Simulation summary

amorphous InGaZnO₄ generated with a cooling rate of 3 K/ps, O atom (bonded to 1 Ga and 2 Zn; 2.53 Å from the defect) at an O vacancy (charge +2; the missing O was bonded to 1 In and 2 Ga; nearest metals Ga at 2.4 Å, Zn at 2.7 Å, Ga at 2.7 Å, In at 2.8 Å and Zn at 2.8 Å) / r2SCAN (remark: such values missed their lab check; a learned potential made the glass) / C_Q(¹⁷O) 4.58 MHz / electric field gradient asymmetry parameter 0.41